Simulation summary

CsZn4P3 (P4/mmm), Ba_{Cs}, 1 in 4
functional: optB88-vdW
remark: doubtful: it includes the strain energy of another functional's geometry
substitution energy: -0.62 eV

1T-HfTe2 (P-3m1), Ga_{Hf}, 1 in 9
functional: HSE06
remark: doubtful: it includes the strain energy of another functional's geometry
substitution energy: 3.18 eV

CaLa2Si2 (P4/mbm), Zn_{Si}, 1 in 12
functional: r2SCAN+SOC
substitution energy: 1.46 eV

Co2ZrSi2 (I4/mmm), Al_{Co}, 1 in 10
functional: MACE-MPA-0 (machine-learned potential)
substitution energy: 1.04 eV